First-principles data

an isolated pair of neutral He and Mo atoms, lowest electronic state found, spin-unrestricted by scalar-relativistic r2SCAN -> expectation value of the S² operator with the atoms 2.2 Å apart 12, expectation value of the S² operator with the atoms 2.4 Å apart 12, expectation value of the S² operator with the atoms 2.6 Å apart 12, expectation value of the S² operator with the atoms 2.8 Å apart 12, expectation value of the S² operator with the atoms 3 Å apart 12